First-principles data

Formula & Space group & System & Functional & Remark & Result & observed \\
\hline
Si-terminated MoSi2(10-11) slab (hexagonal bulk structure) with CH3Br adsorbed & - & - & rev-vdW-DF2 & - & longest C-H bond length within the adsorbate 1.10 Å; C-Br bond length within the adsorbate 1.96 Å & - \\
clean (110)-oriented RuAl surface & - & F atom (bonded to Si; one of 2 alike) of intact adsorbed SiF2, coverage = 1.00/nm2 & r²SCAN on r²SCAN+rVV10 geometries & - & Bader charge of F (ground state) -0.86 e; Bader charge of F (with the core hole, counting its charge) -0.08 e; adsorbate's gain of Bader electrons with the core hole (which overstates the charge transfer) 0.81 & - \\
3-atom cluster of titanium on an α-cristobalite SiO2(101) slab terminated with 4.9 single silanols nm⁻² & - & putative global minimum, unreacted with the surface & GGA-PBEsol & the same calculation in r2SCAN+rVV10 missed its lab check; rests on an intact structure that is metastable against reacting with the surface; the flat form isn't level & binding energy per atom against isolated adatoms (positive if bound) 1.81 eV; energy per atom relative to the bulk metal 2.66 eV; binding energy per atom against free atoms (positive if bound) 3.16 eV & - \\
the gas-phase dissociation TaH2Cl2⁺ → TaH2Cl + Cl⁺ & - & - & ωB97M-V//ωB97X-D3(BJ) & not checked against measurements & dissociation energy at 0 K 10.24 eV & - \\
amorphous form of Ga2O3 & - & Ga atom (bonded to 5 O; 3.81 Å from the defect) at interstitial H (charge -1; as H on metal; nearest metals Ga at 1.6 Å, Ga at 2.3 Å, Ga at 2.6 Å, Ga at 2.7 Å and Ga at 3.1 Å) & HSE06 on r²SCAN geometries & such values missed their lab check; a learned potential made the glass; usually not the lowest form at this charge; includes a lasting rearrangement of the glass & quadrupole coupling C_Q of ⁷¹Ga -19.1 MHz & - \\
amorphous oxide with a metal composition of In:Ga:Zn = 1:1:2 & - & O atom (bonded to 2 In and 2 Zn; 3.16 Å from the defect) at an O vacancy (charge +2; the missing O was bonded to 1 In and 3 Zn; nearest metals Zn at 2.0 Å, Zn at 2.0 Å, Zn at 2.3 Å, In at 2.4 Å and In at 3.3 Å) & r²SCAN & not checked against measurements; a learned potential made the glass; includes a lasting rearrangement of the glass; without the cell's charged background, about 0.2 eV higher per unit of positive charge; with the core hole its sign may differ & initial-state O 1s binding-energy shift (relative to its element's mean in the defect-free film) 0.00 eV; initial-state O 1s binding-energy shift (relative to the same atom without the defect) -0.20 eV & - \\
clean (110)-oriented NiAl surface & - & surface Ni atom (bonded to 6 Al and 4 Ni, and to I of the adsorbate; level with the adsorbate-free surface's top heavy atom) beside intact adsorbed SiI4, coverage = 1.08/nm2 & RPBE ΔSCF on r²SCAN+rVV10 geometries & its lab check passed, but had no case like this; at best metastable, as a reacted form is lower & core-level Ni 2p3/2 binding energy (from the Fermi level, calibrated to one measured line) 852.61 eV; core-level Ni 2p3/2 binding-energy shift (relative to the substrate's own line) -0.27 eV & - \\
gas-phase dissociative electron attachment e⁻ + SiPhCl3 → SiPhCl2 + Cl⁻ & - & - & PBE0-D3(BJ)//ωB97X-D3(BJ) & not checked against measurements & thermochemical threshold energy at 0 K 1.10 eV & - \\
wurtzite AlN doped with 33.3% Lu on the cation sites & - & (0001) layer biaxially strained by +1%, one Al32Lu16N48 quasirandom cell, no configurational averaging & r²SCAN+rVV10 & - & volume per cation site 24.47 Å³; c/a ratio 1.511; mean internal parameter u 0.3976; mean in-plane stress (positive if tensile) 2.8 GPa & - \\
pair of neutral Mn and Hg atoms in vacuum & - & lowest state found, impact parameter b = 0, vs. Ecm & scalar-relativistic MP2 & not checked against measurements & distance of closest approach (at 1 eV) 2.332 Å; distance of closest approach (at 3 eV) 2.061 Å; distance of closest approach (at 10 eV) 1.745 Å; distance of closest approach (at 30 eV) 1.451 Å; distance of closest approach (at 100 eV) 1.131 Å; distance of closest approach (at 300 eV) 0.880 Å & - \\
amorphous Si3N4 with 4.3 NH2 and 4.3 NH per nm² & - & reaction N-H* + SiMe3(NEt2) → N-SiMe3* + HNEt2 (SiMe3(NEt2) = (diethylamino)trimethylsilane), 1.16 nm² cell, gas at 10 Pa & transition-state theory on rev-vdW-DF2//r²SCAN+rVV10 & this method missed its lab check on sticking probabilities; its edge-sharing tetrahedra may be unusually reactive; one patch of a glass that a learned potential made; the slab has a lower form & Arrhenius activation energy of the reaction from the adsorbed state (250 °C) 1.44 eV; log10 of the rate constant of the reaction from the adsorbed state in s⁻¹ (250 °C) -3.2; log10 of the reverse rate constant in s⁻¹ (250 °C) -4.4; log10 of the reaction probability per collision (250 °C) -15.5 & - \\
zincblende Ge0.5Si0.5 & - & Be substitutional on Si (Be_Si), ordered structure, -2 charge state, defect concentration 1×10²⁰ cm⁻³, electron-phonon scattering neglected & HSE06 (partly with r²SCAN force constants) + T-matrix and Boltzmann transport & the same calculation in r2SCAN missed its lab check on dopants that give free carriers; the change in the bonds probably reaches beyond the atoms calculated; the real, disordered material conducts heat much less well & lattice thermal conductivity at 300 K (free paths limited by boundaries to 20 nm) 9.66 W/(m K); lattice thermal conductivity at 300 K (free paths limited by boundaries to 100 nm) 24.8 W/(m K); lattice thermal conductivity at 300 K (free paths limited by boundaries to 1000 nm) 56.3 W/(m K) & - \\
the gas-phase reaction Mg(OiPr)2 → MgH(OiPr) + Me2CO & - & - & transition-state theory on ωB97M-V//PBE0-D3(BJ) & not checked against measurements; the saddle lies below the separated products & log10 of the high-pressure rate constant in s⁻¹ (200 °C) 0.5; log10 of the high-pressure rate constant in s⁻¹ (300 °C) 2.9; log10 of the high-pressure rate constant in s⁻¹ (400 °C) 4.5 & - \\
a-SiOₓ (x = 1.75, Si40O70 model) & - & reaction Si-O + HF → Si-F + H-O of one molecule with one Si-O bond, one typical 1.63 Å bond, attacked Si coordination: 3 O + 1 Si, leaving O coordination: 2 Si, angle at leaving O: 147° & r²SCAN on r²SCAN+rVV10 geometries & not checked against measurements; the glass is a bond-switching model & energy of the molecule beside the bond before it reacts (relative to the free gas and the empty glass) -0.26 eV & - \\
reaction Mo((CH3)3CN)2(N(CH3)2)2* → Mo((CH3)3CN)2(N(CH3)2)* + N(CH3)2* on Mo(110) precovered with 9.1 H per nm² & - & supercell area of 1.75 nm² & RPBE//rev-vdW-DF2 & the reactant is unbound in this method, so this means little & activation barrier from the adsorbed reactant 0.63 eV & - \\
interstitial Cl in amorphous In-Ga-Zn-O with an In:Ga:Zn atomic ratio of 2:2:1 & - & mean over sites, Fermi level at the conduction band minimum, against ½Cl2 & r²SCAN & a learned potential made the glass; not checked against measurements & formation energy (charge -1) -0.67 eV & - \\
Ru(0001)-(2×2) with 0.25 ML of O in hcp sites & - & surface Ru atom (bonded to H and 9 Ru, and to Si of the adsorbate; 1.1 Å below the adsorbate-free surface's top heavy atom; one of 3 alike) beside reacted trisilylamine (split into H4NSi3 (on O and Ru) and 5 × H (on Ru)), coverage = 0.99/nm2 & r²SCAN on r²SCAN+rVV10 geometries & other products may be lower & Bader charge of Ru (ground state) -0.04 e; Bader charge of Ru (with the core hole, counting its charge) -0.33 e; range of the initial-state Ru 3d5/2 shifts over the like atoms (highest less lowest) 0.15 eV & - \\
single Se adatom on a freestanding 1T-ZrSe2 monolayer & - & - & HSE & such values missed their lab check & transition level above valence band (+2/0) -0.15 eV; transition level below conduction band (+2/0) 1.36 eV; transition level relative to the vacuum level (+2/0) -6.33 eV; transition level above valence band (0/-2) 1.23 eV; transition level below conduction band (0/-2) -0.02 eV; transition level relative to the vacuum level (0/-2) -4.95 eV & - \\
additional copper atom in the amorphous Ru50Zr50 matrix & - & starting positions at the largest voids, after relaxation, mean over sites & r²SCAN & this method missed its lab check; a learned potential made the glass; single hops understate the barrier to diffusion & barrier of the easiest single hop 0.64 eV & - \\
surface decomposition of SiHI3* to SiI3* + H* on the Si termination of NbSi2(10-12) & - & - & optB88-vdW//rev-vdW-DF2 & the same calculation in rev-vdW-DF2 missed its lab check; an adsorbate has partly split; the path may rise further; only an estimate, as no saddle converged & activation barrier from the adsorbed reactant 0.28 eV & - \\
gas-phase dissociative electron attachment e⁻ + PMe2 → PMe + CH3⁻ & - & - & r²SCAN-D4//ωB97X-D3(BJ) & not checked against measurements & thermochemical threshold energy at 0 K 2.85 eV & - \\
gaseous RhH(CO)3 & - & name: tricarbonylhydridorhodium & binary-encounter-Bethe (BEB) theory on Hartree-Fock orbitals with an ωB97M-V threshold & not checked against measurements; Hartree-Fock's electronic state may differ from DFT's & electron-impact ionization rate coefficient (Maxwellian electrons, kT = 2 eV) 3.4e-16 m³/s; electron-impact ionization rate coefficient (Maxwellian electrons, kT = 3 eV) 2.4e-15 m³/s; electron-impact ionization rate coefficient (Maxwellian electrons, kT = 5 eV) 1.5e-14 m³/s; electron-impact ionization rate coefficient (Maxwellian electrons, kT = 10 eV) 7.9e-14 m³/s & - \\
gas-phase reaction CH3CH2CH2CH2CH3 → CH3CH2CH2CHCH2 + H2 & - & - & optB88-vdW//PBE0-D3(BJ) & not checked against measurements & reaction enthalpy at 298 K 114.1 kJ/mol & - \\
gas-phase reaction Ta(CH3)3Cl2 → Ta(CH3)Cl2 + C2H6 & - & - & CCSD(T)//PBE0-D3(BJ) & not checked against measurements; a ground state's spin is unsure & reaction enthalpy at 298 K 165.1 kJ/mol & - \\
amorphous oxide with a metal composition of In:Ga:Zn = 4:1:1 & - & O atom (bonded to 1 In, 1 Ga and 1 Zn; 3.08 Å from the defect) at an O vacancy (charge 0; the missing O was bonded to 1 In, 1 Ga and 2 Zn; nearest metals Ga at 1.6 Å, In at 1.7 Å, Zn at 2.4 Å, Zn at 2.5 Å and Zn at 3.5 Å) & r²SCAN & not checked against measurements; a learned potential made the glass; with the core hole its sign may differ & initial-state O 1s binding-energy shift (relative to its element's mean in the defect-free film) -0.04 eV; initial-state O 1s binding-energy shift (relative to the same atom without the defect) -0.18 eV & - \\
Ta2Si & I4/mcm & - & rev-vdW-DF2 & - & formation energy -0.5 eV per atom & formation enthalpy -125.6 kJ/mol (298 K) \\
amorphous Al2O3 with 7.2 OH per nm² & - & reaction O-H* + Mo(PhEt)2 → O-Mo(PhEt)(PhEt·H)* (Mo(PhEt)2 = bis(ethylbenzene)molybdenum) at a full inhibitor layer of bis(dimethylamino)dimethylsilane (bound by SiMe2(NMe2)2 + H* → SiC4H12N* + C2H7N; 1.8 per nm²), less one molecule per cell,, 1.11 nm² cell, gas at 10 Pa & transition-state theory on optB88-vdW//r²SCAN+rVV10 & not checked against measurements; an unconfirmed saddle; crowded by its periodic images; one patch of a glass that a learned potential made; the product can fall back, so it assumes a further step that takes 1 s; the slab has a lower form; with estimated vibrations & log10 of the net rate per site in s⁻¹, ignoring competing reactions (150 °C) -14.5; log10 of the net rate per site in s⁻¹, ignoring competing reactions (250 °C) -12.2; log10 of the net rate per site in s⁻¹, ignoring competing reactions (350 °C) -12.5 & - \\
substitutional Ge at a top-layer Si site of Co/Si-terminated CoSi(100) & - & - & RPBE on rescaled rev-vdW-DF2 geometries & the same calculation in rev-vdW-DF2 missed its lab check on pure metals; the clean slab may be magnetic & substitution energy (Ge taken from solid Ge, Si returned to solid Si) 0.23 eV & - \\
amorphous oxide with a metal composition of In:Ga:Zn = 1:3:2 & - & Ga atom (with a share of the trapped electrons; neighbours O at 1.85, 1.88 and 1.98 Å; nearest metal Ga at 2.40 Å; 5.26 Å from the defect) at interstitial H (charge -1; as a hydroxyl; nearest metals Zn at 2.6 Å, In at 2.6 Å, In at 2.7 Å, Ga at 3.0 Å and Ga at 3.1 Å) & LAK on r²SCAN geometries & such values missed their lab check; a learned potential made the glass; metals trap two of the electrons, and in HSE06 such forms are almost never as stable as charge +1 & quadrupole coupling C_Q of ⁷¹Ga -24.8 MHz; field-gradient asymmetry η 0.74 & - \\
free-standing Hf0.5Zr0.5O2 slab (parent phase: tetragonal P42/nmc, orientation: (112), cation layers: 8) & - & alternating Hf/Zr planes, coverage of 1 O_ads (peroxo) per 37 Å² per side, indexed to a 3.6 × 3.6 × 5.2 Å cell & r²SCAN+rVV10 & not checked against measurements & spacing between cation layers 1 and 2 (counted from the surface, mean of both faces) 1.556 Å; spacing between cation layers 2 and 3 (counted from the surface, mean of both faces) 1.918 Å; spacing between cation layers 3 and 4 (counted from the surface, mean of both faces) 1.867 Å; spacing between cation layers 4 and 5 (counted from the surface, mean of both faces) 1.743 Å & - \\
monoclinic HfO2 & P21/c & Bi on Hf's site, net spin 1 μB at charge 0 and 0 μB at charge -1 & r²SCAN & one charge is never the lowest (negative U); such energies were too low in their lab check & vertical emission energy if radiative (electron capture at charge 0) 2.42 eV; vertical photoionization energy (electron release from charge -1) 4.04 eV & - \\
low-density a-InGaZnO4 (ρ = 5.53 g/cm³) & - & O atom (bonded to 2 Ga and 1 Zn at 1.86 to 1.92 Å), pristine structure from quench run 3 & r²SCAN & such values missed their lab check; a learned potential made the glass & quadrupole coupling C_Q of ¹⁷O 4.72 MHz; field-gradient asymmetry η 0.28 & - \\